P at the coincidence interface of Cu(001) with TiN(001), substituting on the most open Cu site, one solute atom per 0.83 nm², matched at 13:9 surface cells, rotated by 33.7°, TiN strained by 1.5% and 1.5%; r²SCAN (remark: not checked against measurements; an idealized interface, with no sites tried inside the TiN); segregation energy relative to a substitutional site in bulk Cu (negative = favorable segregation): -0.39 eV
Nb segregant at the Σ11 (113)[1-10] STGB in fcc Cu, one solute per 0.85 nm² of boundary area; RPBE (remark: the same calculation in r2SCAN missed its lab check); E_seg at the most favorable segregation site, relative to a substitutional site in bulk Cu (negative if bound): -0.23 eV
Sb segregated to the coincidence interface between Cu(111) and Ru(0001), substitution at the most open Cu site, coverage one solute per 0.72 nm², 13:12 surface-cell coincidence, twist 16.1°, Ru strained -2.7%/-2.7%; r²SCAN (remark: not checked against measurements; an idealized interface, with no sites tried inside the Ru); segregation energy relative to a substitutional site in bulk Cu (negative = favorable segregation): -0.37 eV
germanium at the coincidence-lattice interface of copper (111) with the nitrogen-terminated (0001) face of WC-type TaN, areal solute density 1/0.66 nm⁻², commensurate 4:3 surface cells, θ = 30°, ε(TaN) = -0.6%, -0.6%; r²SCAN (remark: not checked against measurements; an idealized interface, with no sites tried inside the TaN); E_seg at the most favorable segregation site, relative to a substitutional site in bulk Cu (negative if bound): -0.02 eV
Re at the coincidence interface of Cu(111) with bcc Ta(110), substitution at the most open Cu site, coverage one solute per 0.78 nm², 14:10 surface-cell coincidence, twist 10.2°, Ta strained 3.1%/-2.7%; r²SCAN (remark: not checked against measurements; an idealized interface, with no sites tried inside the Ta); segregation energy relative to a substitutional site in bulk Cu (negative = favorable segregation): -1.48 eV
Ti segregated to the coincidence interface between Cu(111) and W(110), interface of 10:8 surface cells, lattices rotated 5.3° relative to each other, W strain components -0.3% and -2.3%, one Cu atom per 1.11 nm² replaced by the solute at 3.1 Å from the interface; r²SCAN (remark: not checked against measurements; an idealized interface, with no sites tried inside the W); segregation energy relative to a substitutional site in bulk Cu (negative = favorable segregation): -0.17 eV